RPBE on r2SCAN geometries predicts that Fe solute in hexagonal NbN (P6̄m2) (chemical-potential range limited by precipitation of the pure elements or by vacancies forming spontaneously, without other compounds as competing phases) (remark: the same calculation in r2SCAN missed its lab check) has an activation energy for Nb-vacancy-mediated diffusion at equilibrium under Nb-rich conditions, referenced to the most stable site of 5.24 eV, an activation energy for N-vacancy-mediated diffusion at equilibrium under Nb-rich conditions, referenced to the most stable site of 6.08 eV, an activation energy for Nb-vacancy-mediated diffusion at equilibrium under N-rich conditions, referenced to the most stable site of 3.33 eV and an activation energy for N-vacancy-mediated diffusion at equilibrium under N-rich conditions, referenced to the most stable site of 11.81 eV.
optB86b-vdW on r2SCAN geometries gives Pd solute in hexagonal NbSi₂ (P6₂22) (chemical-potential range limited by precipitation of the pure elements or by vacancies forming spontaneously, without other compounds as competing phases) (remark: the same calculation in r2SCAN missed its lab check; this route is in doubt) an activation energy for Nb-vacancy-mediated diffusion at equilibrium under Nb-rich conditions, referenced to the most stable site of 9.67 eV and an activation energy for Nb-vacancy-mediated diffusion at equilibrium under Si-rich conditions, referenced to the most stable site of 6.44 eV.